First-principles data

Compound  Symmetry  Case  Theory  Remark  Result
Ag2SrGeS4  Pmn2_1  (1 1 0) surface plane, 10.6 Å film  r2SCAN+rVV10  -  surface formation energy 0.40 J/m2
Li2BaAs2  I4/mmm  Mg substituting for Li, 1 in 18  HSE  doubtful  calculated largest Eg near the Fermi energy 0.373 eV; total spin moment ms of the cell 1 μ_B
RuCs2O2Cl4  I4/mmm  (1 0 0) surface plane, 14.5 Å film  HSE  -  conduction band minimum below the vacuum level 4.55 eV
beta-InSe  P63/mmc  Al substituting for Se, 1 in 16  rVV10  -  energy of substitution 2.73 eV
Fe2Co3NiPd2  P-1  -  HISS  -  calculated band gap Eg 0.00 eV
PdHf2Si2  C2/m  (1 0 0) surface plane, 8.9 Å film  r²SCAN  -  electron work function 4.14 eV
stannite ZnCu2GeTe4  -  lead substitutional on copper, 1 in 8  r2SCAN+rVV10  -  energy of substitution 1.36 eV
Al2CoPt3Pd3  Cm  -  PET-OMat-S (machine-learned potential)  -  bulk modulus 176 GPa
Nb8SeS3  I4mm  -  HSE06+D3(BJ)  -  V/N 16.2 Å³/atom
AlCuSeTe  I2_12_12_1  sulfur substitutional on selenium, 1 in 8  vdW-DF3-opt2  doubtful: it includes the strain energy of another functional's geometry  energy of substitution -0.47 eV
CuIn2  Fm-3m  -  DFT-LDA  -  DOS within ~0.4 eV of EF 0.314 states/eV per atom
Ag3AsSe4  P-43m  neutral silver-on-arsenic antisite defect, 32-atom cell, from the pure elements  HSE  doubtful: it includes the strain energy of another functional's geometry  E_form 2.41 eV